Computed values

GdMoO₅ [P2₁/c] / r²SCAN / lead of the best altermagnetic order over the best other -0.9 meV per magnetic atom
CrTiO3 [R3c] / r2SCAN+U / lead of the best altermagnetic order over the best other -10.8 meV per magnetic atom
ScTi2O5 [Cc] / r2SCAN+U / lead of the best altermagnetic order over the best other -11.2 meV per magnetic atom
Fe₂VO₅ [Cmc2₁] / r2SCAN+U / lead of the best altermagnetic order over the best other -58.4 meV per magnetic atom
Fe4Al5 [I4/mmm] / r²SCAN / lead of the best altermagnetic order over the best other -13.3 meV per magnetic atom
FeAl [P21/m] / r²SCAN / lead of the best altermagnetic order over the best other -207.2 meV per magnetic atom
Cu₂ThO₄ [I4₁/a] / r2SCAN+U / lead of the best altermagnetic order over the best other -0.1 meV per magnetic atom
TaV₂O₆ [Pc] / r2SCAN+U / lead of the best altermagnetic order over the best other -6.3 meV per magnetic atom
Tb₂Tc₂O₇ [Fd3̄m] / r²SCAN / lead of the best altermagnetic order over the best other -3.1 meV per magnetic atom
Cu2GeO4 [I41/a] / r2SCAN+U / lead of the best altermagnetic order over the best other -1.0 meV per magnetic atom
Gd2Mo3O12 [C2/c] / r²SCAN / lead of the best altermagnetic order over the best other 0.0 meV per magnetic atom
MnMoO(PO4) [C2/c] / r²SCAN / lead of the best altermagnetic order over the best other -7.5 meV per magnetic atom
Cr₂Mo₃N₆ [Cm] / r²SCAN / lead of the best altermagnetic order over the best other -1.5 meV per magnetic atom
BaGd₂O₄ [Pnma] / r²SCAN / lead of the best altermagnetic order over the best other -1.7 meV per magnetic atom
MgMo₄O₈ [C2] / r2SCAN+U / lead of the best altermagnetic order over the best other -21.7 meV per magnetic atom
Mn2Fe8O5(PO4)5 [C2/c] / r2SCAN+U / lead of the best altermagnetic order over the best other 1.0 meV per magnetic atom / mean altermagnetic splitting 0.124 eV / largest altermagnetic splitting 0.45 eV
NaVWI₆ [P4₂/m] / r2SCAN+U+rVV10 / lead of the best altermagnetic order over the best other -0.4 meV per magnetic atom
MgMo3O6 [C2] / r2SCAN+U / lead of the best altermagnetic order over the best other -8.5 meV per magnetic atom
La₂Cu₂O₅ [P2/c] / r2SCAN+U / lead of the best altermagnetic order over the best other -6.3 meV per magnetic atom
FeGa2N3 [Cmc21] / r²SCAN / lead of the best altermagnetic order over the best other -3.5 meV per magnetic atom
Y₃FeO₆ [Cmc2₁] / r2SCAN+U / lead of the best altermagnetic order over the best other -4.3 meV per magnetic atom
Mg₁₁Ti₄O₁₆ [C2] / r2SCAN+U / lead of the best altermagnetic order over the best other -2.6 meV per magnetic atom
CsCr2F6 [Imma] / r²SCAN / lead of the best altermagnetic order over the best other -23.7 meV per magnetic atom
PrCoH [I4₁/amd] / r²SCAN / lead of the best altermagnetic order over the best other -10.6 meV per magnetic atom
Cu₂MoO₅ [P2₁/c] / r2SCAN+U / lead of the best altermagnetic order over the best other -1.6 meV per magnetic atom
CuHgO₂ [P2₁/c] / r2SCAN+U / lead of the best altermagnetic order over the best other -4.2 meV per magnetic atom
Cr₂Ge₃O₉ [C2/c] / r²SCAN / lead of the best altermagnetic order over the best other -2.0 meV per magnetic atom
LuTiO₃ perovskite / r2SCAN+U / lead of the best altermagnetic order over the best other -4.0 meV per magnetic atom
Ti₃O₄ [P4₂/mnm] / r2SCAN+U / lead of the best altermagnetic order over the best other -47.3 meV per magnetic atom
Ni2Hf2Ti3O12 [Pc] / r2SCAN+U / lead of the best altermagnetic order over the best other -0.6 meV per magnetic atom
Mn₂O₃ [C2/c] / r2SCAN+U / lead of the best altermagnetic order over the best other -36.7 meV per magnetic atom
ScFe₄Al₈ [I4/mmm] / r²SCAN / lead of the best altermagnetic order over the best other -10.9 meV per magnetic atom